Simulation summary

- ordered Hg₀.₈Cd₀.₂Se₀.₂Te₀.₈ in I-4, #82: SevenNet-l3i5 (machine-learned potential) bulk modulus 35 GPa